* Ni(CH2CHCH2) on Ni-terminated δ-Ni2Si(100) (b < a < c setting) with 8.6 SiCl nm⁻² preadsorbed, cell cross-section 1.05 nm^2: rev-vdW-DF2 (remark: the layer rearranges into a lower form than its reference) longest Ni-C bond length within the adsorbate 2.00 Å, C-H bond length within the adsorbate 1.09 Å, C-C bond length within the adsorbate 1.41 Å